First-principles data

r2SCAN with HSE06 band edges gives Mg on SiGe(110) (remark: this method failed a lab check: a barrier's change between two contacts on one III–V crystal; this method failed a lab check: a barrier's change between two nitrides or other such compounds on Si or Ge) an n-type barrier height of 0.628 eV and a p-type barrier height of 0.406 eV.
r2SCAN+rVV10 with HSE06 band edges gives Cmcm TiSi2(010) on P42/mnm RuIn3(001) (remark: this method failed a lab check: a barrier's change between two metals on one substrate) an n-type barrier height of 0.158 eV and a p-type barrier height of 0.402 eV.
r2SCAN+rVV10 with HSE06 band edges predicts that MnAs(10$\bar{1}$0) on CuInS$_2$(110) (remark: this method failed a lab check: a barrier's change between two metals on one substrate) has an n-type barrier height of 0.543 eV and a p-type barrier height of 0.645 eV.
r2SCAN+rVV10 with HSE06 band edges predicts that Au(111) on GdNbO$_4$(22$\bar{1}$), coincidence cell 3 (remark: this method failed a lab check: a barrier's change between two metals on one substrate; 4f levels left out) has an n-type barrier height of 2.12 eV and a p-type barrier height of 3.07 eV.
r2SCAN+rVV10 with HSE06 band edges gives Sn(100)/baddeleyite-type ZrO$_2$(111) an n-type barrier height of 1.23 eV.
r2SCAN+rVV10 with HSE06 band edges gives Ru(0001)/CaTiO$_3$(001) an n-type barrier height of 0.311 eV.
r2SCAN+rVV10 with HSE06 band edges gives AlTi$_4$N$_3$(0001) on BAsO$_4$(100) (remark: this method failed a lab check: a barrier's change between two metals on one substrate) an n-type barrier height of 2.13 eV and a p-type barrier height of 4.61 eV.
r2SCAN+rVV10 with HSE06 band edges gives LaSe(100) on ZnIn$_2$Te$_4$(100) (remark: this method failed a lab check: a barrier's change between two metals on one substrate) an n-type barrier height of 0.488 eV and a p-type barrier height of 0.958 eV.
r2SCAN+rVV10 with HSE06 band edges predicts that Hf(10$\bar{1}$1) on orthorhombic BaTiO$_3$(010) (remark: this method failed a lab check: a barrier's change between two metals on one substrate) has an n-type barrier height of 0.101 eV and a p-type barrier height of 3.41 eV.
r2SCAN+rVV10 with HSE06 band edges predicts that Ga(010) on La2O3(0001) (A-type sesquioxide structure) has an n-type barrier height of 1.87 eV.
r2SCAN+rVV10 with HSE06 band edges predicts that Y$_2$C(10$\bar{1}$4) on AlInAs$_2$(001) [zincblende (100)] (remark: this method failed a lab check: a barrier's change between two metals on one substrate) has an n-type barrier height of 0.701 eV and a p-type barrier height of 0.697 eV.
r2SCAN+rVV10 with HSE06 band edges gives YSi(010) on Sr$_2$Nb$_2$O$_7$(010) (remark: this method failed a lab check: a barrier's change between two metals on one substrate) an n-type barrier height of -0.132 eV and a p-type barrier height of 4.18 eV.
r2SCAN+rVV10 with HSE06 band edges gives Ir(111)/MgWO$_4$(010) an n-type barrier height of 1.21 eV.
r2SCAN+rVV10 with HSE06 band edges predicts that NbGe$_2$(10$\bar{1}$0) on AgLaOS(102) (remark: this method failed a lab check: a barrier's change between two metals on one substrate) has an n-type barrier height of 0.899 eV and a p-type barrier height of 1.49 eV.
r2SCAN with HSE06 band edges gives a Hf/SiGe(110) stack an n-type barrier height of 0.595 eV and a p-type barrier height of 0.439 eV.
r2SCAN+rVV10 with HSE06 band edges predicts that Nb(100) on AlGaN$_2$(010) [wurtzite (10-10)] (remark: this method failed a lab check: a barrier's change between two metals on one substrate) has an n-type barrier height of 1.47 eV and a p-type barrier height of 2.92 eV.